compound; method; remark; result
the reaction Al(C2H5)2I* → Al(C2H5)2* + I* on Al-terminated θ-CuAl2(001); harmonic transition-state theory on rev-vdW-DF2; this method missed its lab check on barriers; "log10 k_fwd (s⁻¹) at 200 °C 10.7; log10 k_fwd (s⁻¹) at 300 °C 11.0; log10 k_fwd (s⁻¹) at 400 °C 11.2; base-10 logarithm of the per-site reverse rate constant in s⁻¹ at 300 °C and unit coverages 12.9; log10 of the reaction probability per gas-surface collision at 300 °C 0.0"
reaction SiClI* → SiI* + Cl* on Si-terminated ZrSi2(021) (axes c < a < b); harmonic transition-state theory on r²SCAN+rVV10//rev-vdW-DF2; "the same calculation in rev-vdW-DF2 missed its lab check on barriers; the saddle is mainly another motion than the bond's breaking"; "log10 k_fwd (s⁻¹) at 200 °C 8.7; log10 k_fwd (s⁻¹) at 300 °C 9.4; log10 k_fwd (s⁻¹) at 400 °C 9.8; base-10 logarithm of the per-site reverse rate constant in s⁻¹ at 300 °C and unit coverages 1.5"